Computed values

Cu3Te2 (P4mm), on the lattice of Ag3Te2 by SCAN (remark: doubtful: a control may not isolate what it is meant to, or may not be quite as described) → D(E) averaged from about 0.2 eV below to about 0.2 eV above EF 0.458 states/eV per atom
VIr2Zn (P4/mmm), +2% biaxial strain in the (001) plane by OFR2 (remark: doubtful) → energy relative to the unstrained structure 9.507 meV atom⁻¹
B4P2NSb (#115) by HISS → atomic volume 11.3 Å^3/atom
Ta2ZnAl (Amm2), +3% biaxial strain in the (001) plane, other dimensions held by HSE06 → calculated VBM–CBM gap 0.00 eV